Computed values

When AlSiSe (R-3m) is calculated with r2SCAN+rVV10 and r2SCAN, the effective LO phonon energy ħω_LO is 41 meV.